First-principles data

PET-MAD-S 1.6 (machine-learned potential) predicts that Zn4SiGeO8 in F-43m, cubic has a polycrystalline longitudinal elastic wave velocity vl of 7.107 km/s, a shear sound speed (polycrystalline) of 3.609 km/s and a Debye temperature (elastic) of 559.9 K.

GGA-PBEsol gives Y4S4TeSe in C2/m, monoclinic a polycrystalline longitudinal elastic wave velocity vl of 4.541 km/s, a shear sound speed (polycrystalline) of 2.449 km/s and a Debye temperature (elastic) of 268.2 K.

PET-OMat-S (machine-learned potential) gives RhCu7 in Fm-3m, cubic a polycrystalline longitudinal elastic wave velocity vl of 4.918 km/s, a shear sound speed (polycrystalline) of 2.383 km/s and a Debye temperature (elastic) of 346.3 K.

GGA-PBEsol predicts that Zr2Zn2Sn in Cmmm, orthorhombic has a polycrystalline longitudinal elastic wave velocity vl of 5.008 km/s, a shear sound speed (polycrystalline) of 2.773 km/s and a Debye temperature (elastic) of 348.7 K.

DFT-LDA gives BAl3P3As in Pmm2 a polycrystalline longitudinal elastic wave velocity vl of 7.565 km/s, a shear sound speed (polycrystalline) of 4.238 km/s and a Debye temperature (elastic) of 533.6 K.

HSE gives Sn6SiGe5 in Cm, monoclinic a polycrystalline longitudinal elastic wave velocity vl of 4.454 km/s, a shear sound speed (polycrystalline) of 2.672 km/s and a Debye temperature (elastic) of 288.7 K.

PET-OMAD-S (machine-learned potential) predicts that TiV2Mo in Fm-3m, cubic has a polycrystalline longitudinal elastic wave velocity vl of 5.229 km/s, a shear sound speed (polycrystalline) of 1.776 km/s and a Debye temperature (elastic) of 248.5 K.

GGA-PBEsol predicts that CrFePt2 in I-4m2, tetragonal has a polycrystalline longitudinal elastic wave velocity vl of 4.904 km/s, a shear sound speed (polycrystalline) of 2.705 km/s and a Debye temperature (elastic) of 376.9 K.

PET-OMAD-S (machine-learned potential) predicts that GaBAl4N6 in Cm has a polycrystalline longitudinal elastic wave velocity vl of 9.987 km/s, a shear sound speed (polycrystalline) of 5.780 km/s and a Debye temperature (elastic) of 893.4 K.

PET-OMat-S (machine-learned potential) predicts that Re3Ga in Fm-3m, cubic has a polycrystalline longitudinal elastic wave velocity vl of 4.473 km/s, a shear sound speed (polycrystalline) of 1.647 km/s and a Debye temperature (elastic) of 226.0 K.

PET-OMAD-S (machine-learned potential) predicts that MgTaRu2 in Fm-3m has a polycrystalline longitudinal elastic wave velocity vl of 5.303 km/s, a shear sound speed (polycrystalline) of 2.822 km/s and a Debye temperature (elastic) of 382.4 K.

r²SCAN predicts that Mg2AgPtSb2 in P-4m2 has a polycrystalline longitudinal elastic wave velocity vl of 4.136 km/s, a shear sound speed (polycrystalline) of 2.213 km/s and a Debye temperature (elastic) of 263.5 K.

r²SCAN gives zincblende magnesium selenide in F-43m, cubic a polycrystalline longitudinal elastic wave velocity vl of 4.765 km/s, a shear sound speed (polycrystalline) of 2.341 km/s and a Debye temperature (elastic) of 263.6 K.

GGA-PBEsol gives In2CuGa3O6 in C2/m a polycrystalline longitudinal elastic wave velocity vl of 5.780 km/s, a shear sound speed (polycrystalline) of 3.033 km/s and a Debye temperature (elastic) of 439.4 K.

GGA-PBEsol gives YHfRuIr in I4/mmm, tetragonal a polycrystalline longitudinal elastic wave velocity vl of 4.458 km/s, a shear sound speed (polycrystalline) of 2.268 km/s and a Debye temperature (elastic) of 288.9 K.

GGA-PBEsol gives La2Pt4Zn3Ag in C222, orthorhombic a polycrystalline longitudinal elastic wave velocity vl of 3.555 km/s, a shear sound speed (polycrystalline) of 1.414 km/s and a Debye temperature (elastic) of 178.0 K.

GGA-PBEsol predicts that SrCaRh4Sn4 in Cmmm, orthorhombic has a polycrystalline longitudinal elastic wave velocity vl of 4.235 km/s, a shear sound speed (polycrystalline) of 2.168 km/s and a Debye temperature (elastic) of 259.4 K.

MACE-MPA-0 (machine-learned potential) gives BaSrAuAs in F-43m, cubic a polycrystalline longitudinal elastic wave velocity vl of 2.874 km/s, a shear sound speed (polycrystalline) of 1.605 km/s and a Debye temperature (elastic) of 170.0 K.

PET-OMat-S (machine-learned potential) predicts that KBaV2O6 in Fm-3m has a polycrystalline longitudinal elastic wave velocity vl of 7.663 km/s, a shear sound speed (polycrystalline) of 4.559 km/s and a Debye temperature (elastic) of 654.6 K.

SevenNet-l3i5 (machine-learned potential) gives NbV2 in Fd-3m a polycrystalline longitudinal elastic wave velocity vl of 5.850 km/s, a shear sound speed (polycrystalline) of 2.143 km/s and a Debye temperature (elastic) of 291.4 K.

HSE gives CdLa3O in Pm-3m, cubic a polycrystalline longitudinal elastic wave velocity vl of 4.020 km/s, a shear sound speed (polycrystalline) of 2.293 km/s and a Debye temperature (elastic) of 254.9 K.

HSE predicts that HfZr2Ir6Pt3 in C2/m has a polycrystalline longitudinal elastic wave velocity vl of 5.306 km/s, a shear sound speed (polycrystalline) of 3.097 km/s and a Debye temperature (elastic) of 410.7 K.

SevenNet-0 (machine-learned potential) predicts that CrTiCoSi in F-43m, cubic has a polycrystalline longitudinal elastic wave velocity vl of 6.657 km/s, a shear sound speed (polycrystalline) of 2.647 km/s and a Debye temperature (elastic) of 386.5 K.

r²SCAN gives ordered Ba0.25Sr0.75Mg in Im-3m, cubic a polycrystalline longitudinal elastic wave velocity vl of 3.599 km/s, a shear sound speed (polycrystalline) of 2.077 km/s and a Debye temperature (elastic) of 204.0 K.